{"compound": "antimonselite (Sb2Se3)", "system": "selenium-site silicon (Si_{Se}), 4c Wyckoff site, 3 Sb neighbors, mean distance 2.87 Å", "method": "r2SCAN+rVV10", "minimum Si–Sb interatomic distance in charge state -2 [Å]": 2.65, "silicon displacement from the lattice site in the -2 charge state [Å]": 0.21}